Compound	Symmetry	Functional	Remark	Result
AgRb$_5$O$_2$Te	#123	MACE-MPA-0 (machine-learned potential)	-	elastic tensor component C$_{44}$ 5.76 GPa; ν (Hill average) 0.307; longitudinal sound speed in the polycrystalline material 2.928 km s⁻¹; polycrystalline shear wave velocity 1.545 km s⁻¹; elastic Debye temperature θ$_D$ 157.5 K
RhRuCaP$_2$	#119	SevenNet-l3i5 (machine-learned potential)	-	elastic tensor component C$_{44}$ 39.70 GPa; ν (Hill average) 0.303; longitudinal sound speed in the polycrystalline material 5.229 km s⁻¹; polycrystalline shear wave velocity 2.780 km s⁻¹; elastic Debye temperature θ$_D$ 365.5 K
Ag2InSnSb2	R3m	PET-OMat-S (machine-learned potential)	-	elastic tensor component C$_{44}$ 4.47 GPa; ν (Hill average) 0.458; longitudinal sound speed in the polycrystalline material 2.810 km s⁻¹; polycrystalline shear wave velocity 0.782 km s⁻¹; elastic Debye temperature θ$_D$ 89.12 K
AgRbSi$_2$	#123	PBEsol	-	elastic tensor component C$_{44}$ -0.95 GPa
Zn$_2$Ca$_2$SiGe	#187	PET-OMAD-S (machine-learned potential)	-	elastic tensor component C$_{44}$ 38.82 GPa; ν (Hill average) 0.187; longitudinal sound speed in the polycrystalline material 5.160 km s⁻¹; polycrystalline shear wave velocity 3.203 km s⁻¹; elastic Debye temperature θ$_D$ 383.2 K
TlZr$_2$	#139	HISS	-	elastic tensor component C$_{44}$ 102.8 GPa
Hg$_6$MgSe$_5$Te$_2$	#160	MACE-MPA-0 (machine-learned potential)	-	elastic tensor component C$_{44}$ 12.23 GPa; ν (Hill average) 0.338; longitudinal sound speed in the polycrystalline material 2.881 km s⁻¹; polycrystalline shear wave velocity 1.427 km s⁻¹; elastic Debye temperature θ$_D$ 149.4 K
ZnLuAg	#189	r2SCAN	-	elastic tensor component C$_{44}$ 55.45 GPa; ν (Hill average) 0.310; longitudinal sound speed in the polycrystalline material 3.721 km s⁻¹; polycrystalline shear wave velocity 1.954 km s⁻¹; elastic Debye temperature θ$_D$ 241.9 K
SnCu$_2$Au	#119	PET-OMat-S (machine-learned potential)	-	elastic tensor component C$_{44}$ 16.50 GPa; ν (Hill average) 0.452; longitudinal sound speed in the polycrystalline material 3.212 km s⁻¹; polycrystalline shear wave velocity 0.953 km s⁻¹; elastic Debye temperature θ$_D$ 127.7 K
Cd$_2$Ba	#191	PET-OMat-S (machine-learned potential)	doubtful: it relaxed to a cell whose proportions differ from the given one's by over 8%	elastic tensor component C$_{44}$ 10.00 GPa; ν (Hill average) 0.347; longitudinal sound speed in the polycrystalline material 2.486 km s⁻¹; polycrystalline shear wave velocity 1.203 km s⁻¹; elastic Debye temperature θ$_D$ 123.5 K
Ga$_3$Cu$_3$S$_3$Te$_2$Se	#157	rVV10	-	elastic tensor component C$_{44}$ 6.52 GPa; ν (Hill average) 0.297
V$_2$HfC$_2$	#166	SevenNet-l3i5 (machine-learned potential)	-	elastic tensor component C$_{44}$ 87.51 GPa; ν (Hill average) 0.254; longitudinal sound speed in the polycrystalline material 5.974 km s⁻¹; polycrystalline shear wave velocity 3.432 km s⁻¹; elastic Debye temperature θ$_D$ 498.9 K
PdMoNb	#129	PET-OMAD-S (machine-learned potential)	-	elastic tensor component C$_{44}$ 63.60 GPa; ν (Hill average) 0.360; longitudinal sound speed in the polycrystalline material 5.408 km s⁻¹; polycrystalline shear wave velocity 2.531 km s⁻¹; elastic Debye temperature θ$_D$ 337.9 K
AlGa$_2$ScN$_4$	#111	PET-OMat-S (machine-learned potential)	-	elastic tensor component C$_{44}$ 100.3 GPa; ν (Hill average) 0.294; longitudinal sound speed in the polycrystalline material 7.580 km s⁻¹; polycrystalline shear wave velocity 4.093 km s⁻¹; elastic Debye temperature θ$_D$ 590.8 K
MoWLu$_2$	#99	PET-OMat-S (machine-learned potential)	-	elastic tensor component C$_{44}$ 19.98 GPa; ν (Hill average) 0.306; longitudinal sound speed in the polycrystalline material 3.130 km s⁻¹; polycrystalline shear wave velocity 1.656 km s⁻¹; elastic Debye temperature θ$_D$ 197.1 K
Ga$_4$InAs$_5$	#119	PET-OMat-S+D3(BJ) (machine-learned potential)	-	elastic tensor component C$_{44}$ 44.26 GPa; ν (Hill average) 0.277; Vickers hardness predicted by an empirical model 5.092 GPa; longitudinal sound speed in the polycrystalline material 4.541 km s⁻¹; polycrystalline shear wave velocity 2.520 km s⁻¹; elastic Debye temperature θ$_D$ 289.6 K
PtHf$_2$Se$_6$	#164	rVV10	-	elastic tensor component C$_{44}$ 13.04 GPa; ν (Hill average) 0.241
YAu2Tl	Fm-3m	HSE06	-	elastic tensor component C$_{44}$ 34.21 GPa; ν (Hill average) 0.390
Rh2In3	P-3m1	MACE-MPA-0 (machine-learned potential)	-	elastic tensor component C$_{44}$ 42.13 GPa; ν (Hill average) 0.301; longitudinal sound speed in the polycrystalline material 4.119 km s⁻¹; polycrystalline shear wave velocity 2.197 km s⁻¹; elastic Debye temperature θ$_D$ 269.5 K
Fe4Co5	I4/mmm	EAM (force field)	-	elastic tensor component C$_{44}$ 94.80 GPa; ν (Hill average) 0.368; longitudinal sound speed in the polycrystalline material 4.941 km s⁻¹; polycrystalline shear wave velocity 2.256 km s⁻¹; elastic Debye temperature θ$_D$ 337.0 K
InNi$_6$Ta	#187	PET-OMat-S (machine-learned potential)	-	elastic tensor component C$_{44}$ 58.63 GPa; ν (Hill average) 0.336; longitudinal sound speed in the polycrystalline material 5.115 km s⁻¹; polycrystalline shear wave velocity 2.544 km s⁻¹; elastic Debye temperature θ$_D$ 365.6 K
Al$_4$NAs$_2$Sb	#82	SevenNet-l3i5+D3(BJ) (machine-learned potential)	-	elastic tensor component C$_{44}$ 44.46 GPa; ν (Hill average) 0.354; longitudinal sound speed in the polycrystalline material 5.850 km s⁻¹; polycrystalline shear wave velocity 2.781 km s⁻¹; elastic Debye temperature θ$_D$ 342.5 K
Ga$_2$In$_3$AsSb$_4$	#160	PET-MAD-S 1.6 (machine-learned potential)	-	elastic tensor component C$_{44}$ 21.43 GPa; ν (Hill average) 0.278; Vickers hardness predicted by an empirical model 3.668 GPa; longitudinal sound speed in the polycrystalline material 3.766 km s⁻¹; polycrystalline shear wave velocity 2.090 km s⁻¹; elastic Debye temperature θ$_D$ 220.1 K
Ta3Mo5	P-4m2	EAM (force field)	-	elastic tensor component C$_{44}$ 104.8 GPa; ν (Hill average) 0.317; longitudinal sound speed in the polycrystalline material 5.402 km s⁻¹; polycrystalline shear wave velocity 2.797 km s⁻¹; elastic Debye temperature θ$_D$ 367.2 K
NbW2C2	R-3m	PET-OMAD-S (machine-learned potential)	-	elastic tensor component C$_{44}$ 46.47 GPa; ν (Hill average) 0.378; longitudinal sound speed in the polycrystalline material 5.401 km s⁻¹; polycrystalline shear wave velocity 2.390 km s⁻¹; elastic Debye temperature θ$_D$ 352.7 K
Sc2TiN3	I4/mmm	SevenNet-l3i5 (machine-learned potential)	-	elastic tensor component C$_{44}$ 132.3 GPa; ν (Hill average) 0.251; longitudinal sound speed in the polycrystalline material 9.449 km s⁻¹; polycrystalline shear wave velocity 5.451 km s⁻¹; elastic Debye temperature θ$_D$ 814.4 K
L21 SnCuRh$_2$	-	PBEsol	-	elastic tensor component C$_{44}$ 112.5 GPa; ν (Hill average) 0.342; longitudinal sound speed in the polycrystalline material 5.188 km s⁻¹; polycrystalline shear wave velocity 2.542 km s⁻¹; elastic Debye temperature θ$_D$ 349.4 K
Hg$_3$Zn$_2$Te$_5$	#119	Stillinger-Weber (force field)	-	elastic tensor component C$_{44}$ 17.83 GPa; ν (Hill average) 0.343; longitudinal sound speed in the polycrystalline material 3.062 km s⁻¹; polycrystalline shear wave velocity 1.495 km s⁻¹; elastic Debye temperature θ$_D$ 158.4 K
LaIr2SiAs	I4mm	PET-OMAD-S (machine-learned potential)	-	elastic tensor component C$_{44}$ 78.43 GPa; ν (Hill average) 0.263; longitudinal sound speed in the polycrystalline material 4.703 km s⁻¹; polycrystalline shear wave velocity 2.666 km s⁻¹; elastic Debye temperature θ$_D$ 339.0 K
AlGaInP$_3$	#156	PET-OMAD-S (machine-learned potential)	-	elastic tensor component C$_{44}$ 31.80 GPa; ν (Hill average) 0.288; Vickers hardness predicted by an empirical model 5.518 GPa; longitudinal sound speed in the polycrystalline material 5.654 km s⁻¹; polycrystalline shear wave velocity 3.085 km s⁻¹; elastic Debye temperature θ$_D$ 365.9 K
Sn$_2$YCd	#123	PET-MAD-S 1.6 (machine-learned potential)	-	elastic tensor component C$_{44}$ 26.25 GPa; ν (Hill average) 0.341; longitudinal sound speed in the polycrystalline material 3.375 km s⁻¹; polycrystalline shear wave velocity 1.659 km s⁻¹; elastic Debye temperature θ$_D$ 190.5 K
Al$_2$Ga$_2$As$_3$Sb	#160	PBEsol	-	elastic tensor component C$_{44}$ 33.02 GPa; ν (Hill average) 0.260; Vickers hardness predicted by an empirical model 5.609 GPa; longitudinal sound speed in the polycrystalline material 4.974 km s⁻¹; polycrystalline shear wave velocity 2.832 km s⁻¹; elastic Debye temperature θ$_D$ 324.0 K